First-principles data

Crystal; Space group; Case; Method; Remark; Result; experiment
tetragonal Fe2B; -; at 16 gigapascals; HSE; -; total magnetic moment per atom 1.66 μB/atom; Fe2B (Al2Cu type, I4/mcm) at ambient pressure: saturation moment per atom 1.28 μB (bulk magnetic measurements)
Pr2Fe3CuB4; C222, #21; -; PET-OMat-S (machine-learned potential); without LO-TO splitting; ω_max(Γ) 617 1/cm; -
MnHfBr6; R-3; -; GGA-PBEsol; -; average volume per atom 27.6 Å3/atom; -
ordered Si0.5Ge0.1Sn0.4; I-4m2, #119; at 4 gigapascals; GGA-PBEsol; -; lowest zone-center optical phonon frequency (negative if imaginary) 48.48 1/cm; -
AgAuBr2Cl2; P-1, #2; -1.5% (001) biaxial strain; r2SCAN+D3(BJ); -; average volume per atom 25.7 Å3/atom; -
Pd4CuIn3; P4/mmm, #123; -; vdW-DF2; -; average volume per atom 19.0 Å3/atom; -
ordered Mg0.75Hg0.25Se; P-43m, #215; -; DFT-LDA; -; compression modulus 52 GPa; -
ZnZr2N; R-3m; -; GGA-PBEsol; -; "DOS within ~0.2 eV of EF 0.577 states/eV per atom; average vF 3.463 10⁵ m/s; isotropic shear modulus μ (Hill approximation) 59.45 GPa; isotropic Young's modulus in the Voigt–Reuss–Hill (VRH) scheme 155.6 GPa; single-crystal elastic constant C11 268.6 GPa; single-crystal elastic constant C12 67.00 GPa"; -
ZrPtSe3Te; P3m1, #156; -; DFT-LDA; -; ΔHf -0.87 eV per atom; -
CdPb3S4; Pm-3m, #221; -; DFT-LDA; -; average volume per atom 23.3 Å3/atom; -
Ag2CdSnSe4; Pm, #6; -; r²SCAN; -; average distance between Se and its 4 nearest neighbours 2.644 Å; -
Ta2NbV2N5; P3m1; -; TM; -; ΔHf -1.23 eV per atom; -
CaIn2O4; Fd-3m, #227; -3.6% (001) biaxial strain; DD-RSH-CAM; -; calculated smallest direct gap 4.989 eV; unstrained CaIn2O4 (Pnma): band gap 3.2 eV (powder, approximate, RuO2-loaded photocatalyst)
Sr2Au2AsP; Amm2, #38; -; mBEEF; doubtful: it includes the strain energy of another functional's geometry; energy relative to the composition-weighted average of SrAuP and SrAuAs in their Cmc21 forms 2.007 meV per atom; -
ZrSiSb2; Amm2; -; DFT-LDA; -; average volume per atom 21.3 Å3/atom; -
SrCaLi2P2; P-3m1; -; r2SCAN0; -; calculated smallest direct gap 3.157 eV; -
ordered Hf0.5Ti0.5S2; P-3m1, #164; +2.4% (0001) biaxial strain; SCAN+rVV10; -; calculated smallest direct gap 0.615 eV; -
Rh2PtCoAl4; R-3m, #166; -; r²SCAN; -; average volume per atom 13.2 Å3/atom; -
LiCuGa2Se4; I-42m, #121; uniaxial strain ε = -0.5% along [100]; HSE; -; calculated bandgap 1.61 eV; -
NiSnO3; R-3, #148; uniaxial strain ε = -0.75% along [11-20]; r2SCAN+rVV10; -; total magnetic moment per atom 0.40 μB/atom; -
CoNiAg; I4mm, #107; -; GGA-PBEsol; -; "VRH Poisson's ratio 0.319; polycrystalline longitudinal elastic wave velocity vl 5.195 km/s; transverse wave speed cT in a polycrystalline solid 2.678 km/s; θD^el 384.0 K"; -
Mg3PCl3; Pm, #6; -; PBEsol+D3(BJ); -; "mean electronic dielectric constant ε∞ 3.419; n∞ (orientational average) 1.849"; -
Ti4C2GeAl; P-6m2; -; GGA-PBEsol; -; ΔHf -0.84 eV per atom; -
BaVNiP2; I-4m2; +1.6% biaxial strain in the (110) plane, other dimensions held; r²SCAN; -; total magnetic moment per atom 0.21 μB/atom; -
Pt2Cu3Al3; P-62m, #189; -; r²SCAN; -; average volume per atom 14.0 Å3/atom; -
V8Rh; I4/mmm; +2.4% uniaxial strain along [001]; optB86b-vdW; -; DOS within ~0.2 eV of EF 1.108 states/eV per atom; -
Ga2STe2; Cm, #8; -; r²SCAN; -; static εr 11.1; -
TaNb2S6H3; Cm, #8; -; r2SCAN+D3(BJ)+SOC; -; calculated smallest direct gap 2.091 eV; -
ScAlWO6; P-31c, #163; -; r2SCAN+D3(BJ)-ATM; -; electron band mass 2.36 m₀; -
MgGa2SeSTe2; P1, #1; -; HSE; -; calculated smallest direct gap 2.387 eV; -
V2NbMo; P4/mmm, #123; cell parameters taken from V2NbFe; MS0; -; "DOS within ~0.2 eV of EF 1.209 states/eV per atom; average vF 4.309 10⁵ m/s"; -
La2Ni3PdAs4; C222, #21; -; HISS+SOC; doubtful: the cell and its end members may not have kept one structure; energy relative to the composition-weighted average of LaNi2As2 and LaPd2As2 in their I4/mmm forms 17.25 meV per atom; -